Calculated properties

ordered WS0.5Se1.5, sheet; HSE06@PBE (remark: doubtful); electron affinity 3.03 eV
Ru4Nb3Ti in P4/mmm, no. 123, -2.4% isotropic strain within the (001) plane; SevenNet-0 (machine-learned potential); energy relative to the unstrained cell 4.675 meV/atom; mean in-plane stress, positive in tension -1.735 GPa
WSnO5 in Pm, no. 6; DFT (PBE) (remark: doubtful); electron effective mass 0.66 m_e
TiTaAl6 in C2/m, +2% biaxial strain in the (001) plane, other dimensions held; PET-OMat-S (machine-learned potential); energy relative to the unstrained cell 10.72 meV/atom; mean in-plane stress, positive in tension 5.229 GPa